Calculated properties

Task: estimate the DFT (PBEsol) result for Al migration along the hcp Ru (10-13)[1-210] symmetric tilt GB (remark: the same calculation in r2SCAN missed its lab check).
Answer: segregation energy from the Ru lattice interior, most stable bulk site as reference (negative = stable segregation) -0.55 eV